Computed values

Within GGA-PBEsol, a Ti adatom on bare GaN(10-10) (remark: the same calculation in r2SCAN+rVV10 missed its lab check on barriers; the adatom is metastable, as it's lower once it enters or rearranges the surface) is found to have a hopping diffusion barrier in the second easiest direction of 3.158 eV.

An O atom (bonded to 4 Ga; 2.69 Å from the defect) at interstitial H (charge +1; as a hydroxyl; nearest metals In at 2.4 Å, Ga at 2.5 Å, In at 2.6 Å, Ga at 3.0 Å and Ga at 3.4 Å) in amorphous indium-gallium oxide (1:5 In:Ga) was studied in r²SCAN (remark: such values missed their lab check; a learned potential made the glass), where its quadrupole coupling C_Q of ¹⁷O equals -3.30 MHz and its field-gradient asymmetry η equals 0.43.

Within transition-state theory on r²SCAN+rVV10, the reaction O-H* + HfCp(NMe2)3 → O-Hf(C5H5)(NMe2)2* + HNMe2 (HfCp(NMe2)3 = (cyclopentadienyl)tris(dimethylamido)hafnium) at a full inhibitor layer of acetic acid (bound by AcOH + OH* → C2H3O2* + H2O; 3.4 per nm²) on non-crystalline SiO2 with 4.1 surface OH groups per square nanometer (surface cell area 1.45 nm², p = 10 Pa) (remark: not checked against measurements; an unconfirmed saddle; one patch of a glass that a learned potential made; the slab has a lower form; with estimated vibrations) is found to have a Arrhenius activation energy of the reaction from the adsorbed state (250 °C) of 0.65 eV, a log10 of the prefactor of the reaction from the adsorbed state in s⁻¹ (250 °C) of 10.2, a log10 of the rate constant of the reaction from the adsorbed state in s⁻¹ (250 °C) of 3.9, a log10 of the reverse rate constant in s⁻¹ (250 °C) of 12.0 and a log10 of the reaction probability per collision (250 °C) of -8.6.

The reaction O-Hf(C5H5)(NMe2)2* + O3 → O-Hf(NMe2)2(C5H5O3)* (oxidant's insertion; following O-H* + HfCp(NMe2)3 → O-Hf(C5H5)(NMe2)2* + HNMe2; the grafted Hf is bonded to two O of the surface) on hydroxylated monoclinic-phase HfO2 (-111), OH site density 2.3 per nm² terminal plus 2.3 per nm² bridging (periodic surface cell, 1.31 nm²) was studied in rev-vdW-DF2//r²SCAN+rVV10 (remark: not checked against measurements; a barrierless path may exist; one determinant describes ozone poorly), where its activation barrier (from the adsorbed state) equals 0.25 eV, its transition-state energy (relative to the separated reactants) equals -0.02 eV and its reverse barrier equals 0.95 eV.

Within rev-vdW-DF2, an ordered monolayer of the alkene C6H12 (Si-H* + R-CH=CH2 → Si-CH2CH2R*, R = butyl) on Si(111), with one H on each top Si atom (remark: not checked against measurements; a small difference, which magnifies errors) is found to have a reaction energy per added molecule (on going from 3.13 to 3.91 per nm², negative if favourable) of -1.8 eV and a reaction energy per added molecule (on going from 3.91 to 5.21 per nm², negative if favourable) of -0.4 eV.

Within r²SCAN+rVV10//rev-vdW-DF2, Rh2Zn11 (I-43m) (remark: not checked against measurements) is found to have an energy of formation of -0.27 eV per atom.

Mo(CO)6 adsorbed on a full inhibitor layer of 1,2,4-triazole (bound by triazole → C2H3N3*; 2.7 per nm²), less one molecule per cell, on bare W(110) (1.48 nm² cell, gas at 10 Pa) was studied in transition-state theory on rev-vdW-DF2//r²SCAN+rVV10 (remark: not checked against measurements; with estimated vibrations), where its log10 of the equilibrium fractional coverage by the intact molecule, ignoring reactions (250 °C) equals 0.0.

the reaction CH3N(CH2)CHC(CH2)O* → CH2N(CH2)CHC(CH2)O* + H* on Cu(111) was studied in harmonic transition-state theory on RPBE//rev-vdW-DF2, where its log10 of the forward rate constant in s⁻¹ (200 °C) equals 1.3, its log10 of the forward rate constant in s⁻¹ (300 °C) equals 3.3, its log10 of the forward rate constant in s⁻¹ (400 °C) equals 4.6 and its log10 of the backward rate constant in s⁻¹ (300 °C, per site at unit coverages) equals 10.2.

Zr on Mo's site in free-standing monolayer 2H-MoTe2 was studied in r²SCAN+rVV10, where its most stable charge with Fermi level in mid gap equals -1 e.

K on a lattice site in diamond-cubic germanium was studied in r²SCAN with HSE06 band edges + a hydrogenic model with r²SCAN's band mass (remark: an unsure finite-size correction; not converged with the cell's size; spin-orbit coupling matters here, and is left out; this method missed its lab check), where its transition level above valence band (0/-1) equals 0.01 eV and its transition level below conduction band (0/-1) equals 0.75 eV.

The reaction C2H4(g) → C2H4* (addition to dangling bonds; one C atom bonds to each site) at two neighbouring atoms of a step's edge (bare C and bare C) on otherwise H-covered 4H-SiC(0001) with bilayer steps (2.62 nm² cell) was studied in RPBE//r²SCAN+rVV10 (remark: not checked against measurements), where its adsorption energy before reaction (negative if bound) equals 0.14 eV and its reaction energy (from the separated reactants to the product) equals -2.29 eV.

the gas-phase dissociative ionization e⁻ + MoOCl(OEt) → MoOCl⁺ + OEt + 2 e⁻ was studied in B2GP-PLYP-D3(BJ)//ωB97X-D3(BJ) (remark: not checked against measurements; a structure keeps a stray imaginary mode), where its thermochemical threshold energy at 0 K equals 12.45 eV.

hydrolysis of the B–O bond in the B2O3 cluster model B(OH)2-OB(OH)2 by H2O in aqueous solution (+3 explicit H2O, pure H2O, associative) was studied in ωB97M-V/C-PCM//B3LYP-D4 (remark: this method missed its lab check; the change with temperature is unreliable), where its log10 of the Eyring rate per bond in s⁻¹ (80 °C, in pure water) equals 3.5 and its log10 of the Eyring rate per bond in s⁻¹ (160 °C, in pure water) equals 3.8.

Within r²SCAN, an O atom (bonded to 2 In, 1 Ga and 1 Zn at 1.96 to 2.20 Å) in a-InGaZnO4 (quenched sample no. 7, free of defects) (remark: such values missed their lab check; a learned potential made the glass) is found to have a quadrupole coupling C_Q of ¹⁷O of -3.20 MHz and a field-gradient asymmetry η of 0.07.

HfOsP (P-62m, hexagonal) (after r2SCAN structural relaxation) was studied in r²SCAN with spin–orbit coupling + Boltzmann transport with a constant mean free path (remark: the same calculation in r2SCAN missed its lab check; a component's sign depends on the scattering that is assumed; so anisotropic that a polycrystal's value can lie far from the mean), where its ordinary weak-field Hall coefficient at 295 K (negative if electron-like) (field along a) equals -0.789 ×10⁻¹⁰ m³/C, its ordinary weak-field Hall coefficient at 295 K (negative if electron-like) (field along c) equals 11.1 ×10⁻¹⁰ m³/C and its ordinary weak-field Hall coefficient at 295 K (negative if electron-like) (averaged over directions) equals 3.17 ×10⁻¹⁰ m³/C.

A surface Ta atom (bonded to H and 5 N; 0.5 Å below the adsorbate-free surface's top heavy atom) beside reacted HCl (split into Cl (on Ta) and H (on Ta)) on distorted form of the adsorbate-free c-TaN(100) surface (adsorption density 0.65 nm⁻²) was studied in r²SCAN ΔSCF on r²SCAN+rVV10 geometries (remark: its lab check passed, but had no case like this; the thin slab distorts; the surface is metastable, as it has a lower form; the slab is probably too thin, so it may be 0.4 eV off; its calibration, in a metal, may not carry over; other products may be lower), where its core-level Ta 4f7/2 binding energy (from the Fermi level, calibrated to one measured line) equals 23.76 eV.

Tl at the Σ7 symmetric tilt GB with (321) boundary plane and [-111] rotation axis in fcc Au (one solute per 0.95 nm² of boundary area) was studied in r²SCAN (remark: only its sign was checked against measurements), where its Rice-Wang change in the work of separation per solute atom (negative if embrittling) (solute at its most stable site on either fracture surface) equals -0.99 eV and its change in the work of separation per area (solute at its most stable site on either fracture surface) equals -0.17 J/m².

interstitial H in a non-crystalline In-Ga-Zn mixed oxide (In:Ga:Zn = 2:1:2 by moles of metal) (number of atoms: 161, sample index: 2) was studied in HSE06 (relaxed in HSE06) (remark: a learned potential made the glass; the activation energy is too high, to judge by measurements), where its long-range migration barrier from the deepest site (charge +1) equals 1.53 eV.

an extra Ru atom in amorphous HfAl2O5 (charge 0, mean over cells) was studied in HSE06 on r²SCAN geometries (remark: not checked against measurements; a learned potential made the glass; an electronic state is unsure; a lower path may be missing; a saddle is unconfirmed), where its barrier to migrate 10 Å from its lowest site equals 3.04 eV.

Within PBEsol on HSE06 geometries, a pair made of B on the Si site and an O monovacancy in sinoite (disilicon dinitride oxide) (charge 0, spin 1/2, about C1 symmetry, nucleus: N with 3 Si at 1.71 to 1.74 Å, 1.74 Å from the atom with the most spin) is found to have an isotropic ¹⁴N hyperfine coupling a of 30.5 MHz, an axial ¹⁴N hyperfine coupling b (A∥ = a + 2b) of 3.22 MHz, a quadrupole coupling eQVzz/h of ¹⁴N of -2.09 MHz and a net spin on the atom (in its Voronoi cell) of 0.070 electrons.

Within r²SCAN with half a core hole, an O atom (neighbours Ga at 1.82 Å (which has 4 O), Zn at 1.94 Å (4 O), Zn at 1.98 Å (4 O); 2.89 Å from the defect) at an O vacancy (charge +2; the missing O was bonded to 3 Ga; nearest metals Ga at 2.3 Å, Ga at 2.6 Å, Ga at 2.8 Å, Ga at 2.8 Å and Zn at 2.9 Å) in amorphous multicomponent oxide with In, Ga and Zn cations in a mole ratio of 1:3:2 (1 eV smearing, energy calibration from the experimental ZnO peak position) (remark: not checked against measurements; a learned potential made the glass) is found to have a peak cross-section of the O K-edge absorption (1st of 4 peaks) of 1.22 Mb, a peak cross-section of the O K-edge absorption (2nd of 4 peaks) of 1.17 Mb, a peak cross-section of the O K-edge absorption (3rd of 4 peaks) of 0.54 Mb and a peak cross-section of the O K-edge absorption (4th of 4 peaks) of 0.56 Mb.

Within a collision-limit estimate on CCSD(T)//PBE0-D3(BJ), the gas-phase reaction Al2Me6 → 2 AlMe3 (remark: not checked against measurements) is found to have a log10 of an upper bound on the high-pressure rate constant in s⁻¹ (200 °C) of 10.3, a log10 of an upper bound on the high-pressure rate constant in s⁻¹ (300 °C) of 11.8 and a log10 of an upper bound on the high-pressure rate constant in s⁻¹ (400 °C) of 12.7.

Within DFT-LDA, polar orthorhombic (Pca21) Hf0.75Zr0.25O2 with uncompensated vacancies on 4.69% of the O sites (stress-free, one quasi-random Hf24Zr8O61 cell, single domain, axis 1 the long one and 3 along the polarization as counted from fluorite) (remark: not checked against measurements) is found to have an elastic constant C11 of 401 GPa, an elastic constant C22 of 389 GPa, an elastic constant C33 of 355 GPa, an elastic constant C23 of 132 GPa, an elastic constant C13 of 131 GPa and an elastic constant C12 of 169 GPa.

Within RPBE on rescaled r²SCAN geometries, a free-standing [110] nanowire (d = 0.77 nm) of tantalum monophosphide (I41md, tetragonal) (14 atoms/cell, cell formula Ta7P7) (remark: this method missed its lab check on elements' work functions; partly reconstructed from the ideal cut) is found to have a work function of 4.31 eV.